DFT results

## Co2NiMoO6 [R3]
SevenNet-0 (machine-learned potential) results
lowest zone-centre optic mode frequency (negative when imaginary): 98.06 cm^-1

## CoNi2 [Cmcm]
PBEsol results
lowest zone-centre optic mode frequency (negative when imaginary): 188.9 cm^-1

## Pb₂Si₁₁C [Imm2]
PET-OMat-S (machine-learned potential) results
lowest zone-centre optic mode frequency (negative when imaginary): 32.80 cm^-1

## Cu₃AgGe₂S₄Se₂ [P1]
PET-OMat-S (machine-learned potential) results
lowest zone-centre optic mode frequency (negative when imaginary): 40.75 cm^-1

## TaRu7 [Fm-3m]
PET-MAD-S 1.6 (machine-learned potential) results
lowest zone-centre optic mode frequency (negative when imaginary): 73.70 cm^-1

## TiFe2Al [P4/mmm]
vdW-DF2 results
lowest zone-centre optic mode frequency (negative when imaginary): 179.6 cm^-1

## SrNiCuZn [R3m]
HSE06 results
lowest zone-centre optic mode frequency (negative when imaginary): 65.80 cm^-1

## V₃C [Pnma]
PET-OMat-S (machine-learned potential) results
lowest zone-centre optic mode frequency (negative when imaginary): 109.6 cm^-1

## NaCaP [F4̄3m]
PBEsol+D3 results
lowest zone-centre optic mode frequency (negative when imaginary): 206.9 cm^-1

## Zr6RuSe [P-1]
PBEsol results
lowest zone-centre optic mode frequency (negative when imaginary): 38.16 cm^-1

## Hf₅Mn₄Fe [P4/mmm]
PBEsol results
lowest zone-centre optic mode frequency (negative when imaginary): 43.11 cm^-1

## UPTe [P4/nmm]
PBEsol results
lowest zone-centre optic mode frequency (negative when imaginary): 35.97 cm^-1

## rock salt ScN, (001) biaxial strain, ε = -0.5%
PBEsol results
lowest zone-centre optic mode frequency (negative when imaginary): 292.5 cm^-1

## C10H2Cl2O2S2 [P21/c], at 8 GPa
r2SCAN+D3(BJ) results
lowest zone-centre optic mode frequency (negative when imaginary): 10.68 cm^-1

## PbLa₂O₄ [Cmcm]
SevenNet-l3i5 (machine-learned potential) results
lowest zone-centre optic mode frequency (negative when imaginary): -66.12 cm^-1

## Hf₃Pb [Pm3̄n]
PET-OMat-S (machine-learned potential) results
lowest zone-centre optic mode frequency (negative when imaginary): 49.74 cm^-1

## ZnMn2GeO6 [R3]
PET-OMat-S (machine-learned potential) results
lowest zone-centre optic mode frequency (negative when imaginary): 101.8 cm^-1

## Sc2In3Al2N7 [I4mm]
PET-OMat-S (machine-learned potential) results
lowest zone-centre optic mode frequency (negative when imaginary): -220.0 cm^-1

## Mn₂Pd₄InP [R3̄m]
MACE-MPA-0 (machine-learned potential) results
lowest zone-centre optic mode frequency (negative when imaginary): -99.18 cm^-1

## CaAgTe₂ [P4/mmm]
WC results
lowest zone-centre optic mode frequency (negative when imaginary): -37.71 cm^-1

## Ba₂UCoS₆ [Fm3̄m]
SevenNet-l3i5 (machine-learned potential) results
lowest zone-centre optic mode frequency (negative when imaginary): 29.61 cm^-1

## hexagonal TaB₂, +3.6% axial strain in the [112̄0] direction
PBEsol results
lowest zone-centre optic mode frequency (negative when imaginary): 364.2 cm^-1

## Ba₄AgP [P2/m]
PET-OMat-S (machine-learned potential) results
lowest zone-centre optic mode frequency (negative when imaginary): 33.36 cm^-1

## NiAgRu₆ [P2/m]
PBEsol results
lowest zone-centre optic mode frequency (negative when imaginary): 77.91 cm^-1

## Mg₂Ru₂O₇ [Fd3̄m]
SevenNet-0 (machine-learned potential) results
lowest zone-centre optic mode frequency (negative when imaginary): -139.0 cm^-1

## Sc₅Cu₄Al [P4/mmm]
PET-OMat-S (machine-learned potential) results
lowest zone-centre optic mode frequency (negative when imaginary): 65.19 cm^-1

## C₁₈H₁₄O₂Se₂ [P1̄], under 2 GPa
rVV10 results
lowest zone-centre optic mode frequency (negative when imaginary): 53.91 cm^-1

## Cu3FePdNi3 [P4mm]
EAM (force field) results
lowest zone-centre optic mode frequency (negative when imaginary): 65.93 cm^-1

## CsUO₃Br [P2₁/m], +3% axial strain in the [010] direction
r²SCAN results
lowest zone-centre optic mode frequency (negative when imaginary): 25.55 cm^-1
orientationally averaged electronic relative permittivity εr,∞: 3.405
mean long-wavelength refractive index: 1.845

## Mo₃Au₂ [I4/mmm]
HSE06 results
lowest zone-centre optic mode frequency (negative when imaginary): 101.8 cm^-1

## CdZn₅Ga₄ [R3̄m]
SevenNet-l3i5 (machine-learned potential) results
lowest zone-centre optic mode frequency (negative when imaginary): 11.81 cm^-1

## Sc5Co4In [P4/mmm]
PBEsol results
lowest zone-centre optic mode frequency (negative when imaginary): 55.90 cm^-1